First-principles data

Within r²SCAN+rVV10, C12H8F2N2O2 (space group P-1) is found to have a C 2p orbital occupancy per atom of 2.5, a C 2p-band center vs. VBM (occupied states) of -5.59 eV, a H 1s orbital occupancy per atom of 0.6, a H 1s-band center vs. VBM (occupied states) of -6.62 eV, an O 2p orbital occupancy per atom of 4.6 and an O 2p-band center vs. VBM (occupied states) of -5.22 eV.

Within r²SCAN+rVV10, monoclinic Ba$_{5}$As$_{2}$ (space group No. 15) is found to have a Ba 5p orbital occupancy per atom of 6.0, a centroid of the occupied Ba 5p PDOS (E$_{F}$ = 0) of -14.57 eV, an As 4s orbital occupancy per atom of 1.8, a centroid of the occupied As 4s PDOS (E$_{F}$ = 0) of -10.20 eV, an As 4p orbital occupancy per atom of 4.9 and a centroid of the occupied As 4p PDOS (E$_{F}$ = 0) of -2.30 eV.

tetragonal MgInAlO$_{4}$ (space group No. 91) was studied in r²SCAN, where its In 5s orbital occupancy per atom equals 0.6, its In 5s-band center vs. VBM (occupied states) equals -4.53 eV, its In 5p orbital occupancy per atom equals 0.8, its In 5p-band center vs. VBM (occupied states) equals -2.78 eV, its Al 3p orbital occupancy per atom equals 0.6 and its Al 3p-band center vs. VBM (occupied states) equals -3.15 eV.

Within r²SCAN, VMn3Ni12 (space group P4/mmm) is found to have a V 3d orbital occupancy per atom of 3.9, a centroid of the occupied V 3d PDOS (E$_{F}$ = 0) of -2.81 eV, a Mn 3d orbital occupancy per atom of 5.7, a centroid of the occupied Mn 3d PDOS (E$_{F}$ = 0) of -2.63 eV, a Ni 3d orbital occupancy per atom of 8.8 and a centroid of the occupied Ni 3d PDOS (E$_{F}$ = 0) of -2.24 eV.

hexagonal LaAg$_{2}$Zn$_{3}$ (space group No. 191) was studied in r²SCAN, where its Zn 3d orbital occupancy per atom equals 10 and its centroid of the occupied Zn 3d PDOS (E$_{F}$ = 0) equals -7.40 eV.

Within r²SCAN, Hf4Cr4Si7 (space group I4/mmm) is found to have a Hf 5d orbital occupancy per atom of 3.2, a centroid of the occupied Hf 5d PDOS (E$_{F}$ = 0) of -2.85 eV, a Cr 3d orbital occupancy per atom of 5.3, a centroid of the occupied Cr 3d PDOS (E$_{F}$ = 0) of -2.46 eV, a Si 3p orbital occupancy per atom of 2.9 and a centroid of the occupied Si 3p PDOS (E$_{F}$ = 0) of -3.80 eV.

C6H9ClN4O5 (space group P-1) was studied in r²SCAN+rVV10, where its C 2p orbital occupancy per atom equals 2.8, its C 2p-band center vs. VBM (occupied states) equals -5.46 eV, its H 1s orbital occupancy per atom equals 0.5, its H 1s-band center vs. VBM (occupied states) equals -7.96 eV, its O 2p orbital occupancy per atom equals 4.7 and its O 2p-band center vs. VBM (occupied states) equals -4.47 eV.

CaTa2O6 (space group P42/mnm) was studied in r²SCAN, where its Ta 5d orbital occupancy per atom equals 2.3, its Ta 5d-band center vs. VBM (occupied states) equals -4.05 eV, its O 2p orbital occupancy per atom equals 5.0 and its O 2p-band center vs. VBM (occupied states) equals -2.63 eV.

Within r²SCAN+rVV10, Cs2TcI4Br2 (space group C2/m) is found to have a Br 4p orbital occupancy per atom of 5.4 and a Br 4p-band center vs. VBM (occupied states) of -2.19 eV.

orthorhombic Zr$_{4}$Ni$_{3}$Pd (space group No. 25) was studied in r²SCAN, where its Zr 4d orbital occupancy per atom equals 3.1, its centroid of the occupied Zr 4d PDOS (E$_{F}$ = 0) equals -2.25 eV, its Ni 3d orbital occupancy per atom equals 8.8, its centroid of the occupied Ni 3d PDOS (E$_{F}$ = 0) equals -2.35 eV, its Pd 4d orbital occupancy per atom equals 9.1 and its centroid of the occupied Pd 4d PDOS (E$_{F}$ = 0) equals -4.33 eV.

tetragonal MnFe$_{3}$Al$_{4}$ (space group No. 123) was studied in r²SCAN, where its Mn 3d orbital occupancy per atom equals 5.8, its centroid of the occupied Mn 3d PDOS (E$_{F}$ = 0) equals -2.20 eV, its Fe 3d orbital occupancy per atom equals 6.8, its centroid of the occupied Fe 3d PDOS (E$_{F}$ = 0) equals -2.75 eV, its Al 3p orbital occupancy per atom equals 2.5 and its centroid of the occupied Al 3p PDOS (E$_{F}$ = 0) equals -4.04 eV.

Within r²SCAN, tetragonal Ta$_{4}$AlP (space group No. 124) is found to have a Ta 5d orbital occupancy per atom of 4.1, a centroid of the occupied Ta 5d PDOS (E$_{F}$ = 0) of -2.52 eV, an Al 3p orbital occupancy per atom of 2.4, a centroid of the occupied Al 3p PDOS (E$_{F}$ = 0) of -3.46 eV, a P 3p orbital occupancy per atom of 3.4 and a centroid of the occupied P 3p PDOS (E$_{F}$ = 0) of -5.93 eV.